Computed values

| Formula | Case | Functional | Remark | Result |
|---|---|---|---|---|
| monoclinic HfO2 | Ir interstitial defect, charge +1 | r²SCAN | - | O Bader charge (mean of 4 atoms, 2.1 Å from defect centre) -1.22 e; Hf Bader charge (mean of 2 atoms, 2.5 Å from defect centre) 2.56 e; O Bader charge (mean of 2 atoms, 2.8 Å from defect centre) -1.34 e; Hf Bader charge (mean of 2 atoms, 2.9 Å from defect centre) 2.64 e; O Bader charge (mean of 2 atoms, 3.1 Å from defect centre) -1.35 e; Hf Bader charge (mean of 2 atoms, 3.3 Å from defect centre) 2.65 e |
| aqueous cleavage of the Si-O bond of SiF2-O in the ring SiF2O(SiH2O)2 (a cluster model of strained SiO2) by acid hydrolysis with H3O⁺ | 3 further explicit waters, etchant at 1 mol/L, associative path | ωB97M-V/SMD//B3LYP-D4 | this method missed its lab check; probably too high, as the hydronium must stay beside the bond | electronic energy of the entrance-channel complex relative to the separated-reactant asymptote -27.4 kJ mol⁻¹; relative electronic energy of TS1 (Si–O bond forming, separated reactants = 0) -2.8 kJ mol⁻¹; relative electronic energy of the first intermediate (adduct, separated reactants = 0) -5.0 kJ mol⁻¹; relative electronic energy of TS2 (2 H transfers, separated reactants as zero) 29.5 kJ mol⁻¹; electronic energy change on forming the second intermediate (an adduct) from the isolated reactants -0.2 kJ mol⁻¹; electronic energy of the third transition state (Si–O bond breaking with hydrogen transfer) with respect to the isolated reactants 0.2 kJ mol⁻¹ |
| amorphous In-Ga-Zn-O (In:Ga:Zn = 2:2:1) | O atom (bonded to 2 In and 2 Zn at 1.98 to 2.18 Å), defect-free, quenched sample 8 | LAK on r2SCAN geometries | such values missed their lab check; a learned potential made the glass | ¹⁷O quadrupolar coupling constant C_Q 2.86 MHz |
| bare amorphous InGaZnO4 | etch step *GaF2 + HF(g) → *GaF2-F + H (on 1 O) (HF splitting its H-F bond; once the site has reacted with 2 HF), 1.16 nm² cell | HSE06-D3(BJ)//r2SCAN+rVV10 | not checked against measurements; a lower path may exist; a surface atom is also pulled from its site; one patch of a glass that a learned potential made | intrinsic activation energy (relative to the adsorbed reactant) 0.64 eV; TS energy relative to separated reactants 0.12 eV |
| anatase TiO2 with 3 Ga for Ti and 3 Ta for Ti in 8 formula units | one quasi-random cell, stress-free, space group P1, the ideal anatase cell's axes a ≤ b | GGA-PBEsol | not checked against measurements | lattice constant a 3.762 angstrom; lattice constant b 3.795 angstrom; unit cell parameter c 10.326 angstrom; V per formula unit 36.85 Å^3; greatest deviation of any interaxial angle from 90° 0.4 deg |
| polar Pca2₁ phase of Hf0.5Zr0.5O2 with 3.12 cat.% Ca and compensating vacancies on 1.56% of O sites | (001) film at -2% biaxial strain, one quasi-random Zr16Hf15CaO63 cell, single domain, axis 1 the long one and 3 along the polarization as counted from fluorite | GGA-PBEsol | not checked against measurements; functionals disagree widely | stress-form piezoelectric constant (e33) -0.71 C m⁻² |
| gaseous trimethylborane (BMe3) | C atom (bonded to 3 H and B; one of 3 alike), isolated molecule | r2SCAN ΔSCF on r2SCAN+rVV10 geometries | - | C 1s core-electron binding energy (CEBE) relative to vacuum after calibration to a single measured line 289.89 eV; ΔEB(C 1s) relative to C bound to 4 H in CH4(g) -0.95 eV; C 1s initial-state shift vs. C bound to 4 H in CH4(g) -0.40 eV; C 1s core-level shift minus its initial-state part, relative to C bonded to 4 H in gas-phase CH4 -0.55 eV |
| a Ge dangling bond (backed by two O and one Ge) near the interface of GeO2 on Ge(001) (model 2) | 1.1 Å into the amorphous GeO2 from interface 1, total charge 0, reaction: Ge• + HF → Ge-F + H | HSE | one path at one site in one model; a route with other bond changes is lower; an end point may not be fully relaxed; more than one step, with one saddle converged; not checked against measurements | activation energy of the reverse reaction 0.74 eV |
| zircon-type ZrSiO4 | K interstitial defect | r²SCAN | this charge state isn't settled | nearest-neighbour K–O distance, charge state -1 2.21 angstrom |
| GaN(0001), with three F for every four top Ga atoms | etch step *GaF + HF(g) → *GaF-F + H (on 1 N) (HF splitting its H-F bond), at a site where one N atom starts bonded to Ga at 1.95, Ga at 1.95, Ga at 1.95, Ga at 1.97 Å, 1.05 nm² cell | r2SCAN+rVV10 | the polar slab has an unscreened field; the saddle covers only a later part of the step | ZPVE correction to the activation barrier from the adsorbed state -0.08 eV; ZPVE correction to the saddle-point energy relative to isolated reactants -0.02 eV |
| tetragonal PbTiO3 | substitutional Al impurity at the Pb site | r²SCAN | - | Bader charge on Al for defect charge state q = +1 2.56 e |
| N2H4(ads) on NH-precovered Ir(111) with a NH areal density of 3.9 × 10^14 cm⁻² | 1.03 nm² cell | rev-vdW-DF2 | the layer has a lower arrangement that the search missed; the search may have missed a lower arrangement of the layer | minimum bond length from adsorbed-species nitrogen to surface iridium 2.15 angstrom; N-H bond length of the adsorbed species 1.03 angstrom; d_N–N of the adsorbed species 1.45 angstrom |